Simulation summary

Calculations on SrIn2O4(100)/Si(111), coincidence cell 2 with r²SCAN+rVV10 with HSE06 band edges yield an Ev(film) - Ev(substrate) of -2.90 eV and an Ec(film) - Ec(substrate) of -0.524 eV.
Calculations on Pmc21 InGaN2(010) [wurtzite (10-10)] on Cmcm Ta3N5(110) with r²SCAN+rVV10 with HSE06 band edges yield an Ev(film) - Ev(substrate) of -0.367 eV and an Ec(film) - Ec(substrate) of -1.01 eV.
With r²SCAN+rVV10, we obtain for Pnma CuSbS2(001) on P21/c Ba2TiO4(001) an interface separation energy of 0.638 J/m2, a shortest interfacial contact distance of 1.93 Å and an interface dipole of 1.65 eV.
Calculations on CsICl2(01-12) with a LiPd(10-10) overlayer with r²SCAN+rVV10 with HSE06 band edges (remark: this method failed a lab check: a barrier's change between two metals on one substrate) yield an electron injection barrier of 1.48 eV and a hole injection barrier of 1.73 eV.
Calculations on a Pt(110)/BiGaO3(001) stack, coincidence cell 2 with r²SCAN+rVV10 (remark: this method failed a lab check: work of separation) yield an interface separation energy of 1.34 J/m2.
With r²SCAN+rVV10, we obtain for an AlGaAs2(100) [zincblende (110)]/Sc2Se3(001) stack an interface separation energy of 1.24 J/m2, a shortest interfacial contact distance of 2.45 Å and an interface dipole of 0.470 eV.
With DFT (r2SCAN), we obtain for aluminate sodalite Cd4Al6O12Te a ΔEf of -2.55 eV atom⁻¹.
With r²SCAN+rVV10 with HSE06 band edges, we obtain for Rb2CaH4(001) with a ScRh3(100) overlayer (remark: this method failed a lab check: a barrier's change between two metals on one substrate) an electron injection barrier of 0.572 eV and a hole injection barrier of 3.85 eV.
Calculations on YSb on AlGaSb2(001) with r²SCAN with HSE06 band edges (remark: this method failed a lab check: a barrier's change between two contacts on one III–V crystal; this method failed a lab check: a barrier's change between two nitrides or other such compounds on Si or Ge) yield an electron injection barrier of 0.853 eV and a hole injection barrier of -0.00469 eV.
Calculations on I41/amd Sn(100) on Pm-3m PrHg(100) with r²SCAN+rVV10 yield an interface separation energy of 2.19 J/m2, a shortest interfacial contact distance of 3.09 Å and a ΔΦ (film relative to the substrate) of 0.962 eV.
With r²SCAN+rVV10, we obtain for a CaWO4(112)/BaMg2P2(0001) stack, coincidence cell 2 an interface separation energy of 0.706 J/m2, a shortest interfacial contact distance of 1.92 Å and an interface dipole of 0.206 eV.
With r²SCAN+rVV10 with HSE06 band edges, we obtain for I41/amd ZrSiO4(100) on R-3m NaHoS2(0001) (remark: 4f levels left out) an Ev(film) - Ev(substrate) of -4.80 eV and an Ec(film) - Ec(substrate) of -1.42 eV.
With r²SCAN+rVV10, we obtain for a Ca2ZnN2(001)/CaMg2N2(0001) stack an interface separation energy of 0.840 J/m2, a shortest interfacial contact distance of 2.18 Å and an interface dipole of -1.09 eV.
With r²SCAN+rVV10, we obtain for Cu(001) on YVO4(110) (zircon structure) an interfacial separation of 1.72 Å.
With r²SCAN+rVV10, we obtain for Im-3m Fe(111) on Fm-3m K2PdCl6(111) (remark: this method failed a lab check: work of separation) an interface separation energy of 1.84 J/m2.
With r²SCAN+rVV10 with HSE06 band edges, we obtain for GeAsSe(001)/CdP2(010) an Ev(film) - Ev(substrate) of -1.79 eV and an Ec(film) - Ec(substrate) of -1.63 eV.
With HSE06 with r²SCAN's spin-orbit shift, we obtain for a vertical HfSe2/HfS2 heterostructure of monolayers a theoretical band gap Eg of the bottom layer of 2.01 eV and a theoretical band gap Eg of the top layer of 1.13 eV.
With r²SCAN+rVV10, we obtain for a NbAs(101)/B6P(01-12) stack (remark: this method failed a lab check: work of separation) an interface separation energy of 2.55 J/m2.
Calculations on I4/mmm Ca4As2O(001) on Fd-3m Ge(100) with r²SCAN+rVV10 with HSE06 band edges yield an Ev(film) - Ev(substrate) of -0.976 eV and an Ec(film) - Ec(substrate) of 0.212 eV.
Calculations on the Zr5Si3–ZnTe(110) interface with r²SCAN with HSE06 band edges (remark: this method failed a lab check: a barrier's change between two contacts on one III–V crystal; this method failed a lab check: a barrier's change between two nitrides or other such compounds on Si or Ge) yield an electron injection barrier of 0.905 eV and a hole injection barrier of 1.05 eV.
Calculations on In0.125Al0.5625Ga0.3125N/Al0.125Ga0.875N on GaN(10−10) with HSE06 + spin-orbit coupling yield an Ec(second layer) - Ec(first layer) of -0.0708 eV, a theoretical band gap Eg of the first layer of 3.71 eV and a theoretical band gap Eg of the second layer of 3.42 eV.
With r²SCAN+rVV10, we obtain for CuAu(101) bonded to HfSiO4(101) (zircon type) an interfacial separation of 2.30 Å.
Calculations on the 1L-HfS2/Ni(111) interface with r²SCAN+rVV10 yield a work of adhesion W_adh for rigid separation of 1.30 J/m2, an interfacial spacing of 2.02 Å, a WF of the contact of 5.03 eV and a change in E_vac after adding the 2D layer of 0.0845 eV.
Calculations on a film of Hf3Bi on amorphous ZrO2 with DFT (r2SCAN) (remark: a learned potential made the glass; this method failed a lab check: effective work function on HfO₂) yield an effective workfunction Φ_eff of 3.63 eV.
Calculations on C2/c Y2SiO5(20-1) on P63/mmc MoSe2(0001) with r²SCAN+rVV10 yield an interface separation energy of 0.382 J/m2, a shortest interfacial contact distance of 2.72 Å and an interface dipole of 0.102 eV.
With r²SCAN+rVV10, we obtain for an InAs(110)/CaTe(100) stack an interface separation energy of 0.315 J/m2, a shortest interfacial contact distance of 3.17 Å and an interface dipole of 0.621 eV.
Calculations on orthorhombic La3GaSe2 [Immm, orthorhombic] with r²SCAN+rVV10 yield a shear modulus of elasticity of 35 GPa and a Young's modulus of 90 GPa.
Calculations on Sr2TiO4(001)/PbF4(001) with r²SCAN+rVV10 with HSE06 band edges yield an Ev(film) - Ev(substrate) of 3.11 eV and an Ec(film) - Ec(substrate) of 2.89 eV.
Calculations on a K(111)/Al(111) stack with r²SCAN+rVV10 yield an interface separation energy of 0.723 J/m2, a shortest interfacial contact distance of 3.30 Å and a ΔΦ (film relative to the substrate) of -1.88 eV.
Calculations on LiOH(001)/GaP(100) with r²SCAN+rVV10 with HSE06 band edges yield an Ev(film) - Ev(substrate) of -3.65 eV and an Ec(film) - Ec(substrate) of 0.321 eV.
With r²SCAN+rVV10, we obtain for a Cu3Ge(001)/NaCl(110) stack a shortest interfacial contact distance of 2.50 Å and an interface dipole of 0.680 eV.
With r²SCAN+rVV10 with HSE06 band edges, we obtain for PbSe(111)/WSe2(0001) an Ev(film) - Ev(substrate) of 0.992 eV and an Ec(film) - Ec(substrate) of -0.113 eV.